{"formula": "scheelite-type VLuO₄", "measured": "VLuO4 (I41/amd): band gap 3.8 eV (single crystal)", "xc": "DFT (r2SCAN)", "calculated electronic band gap [eV]": 2.9}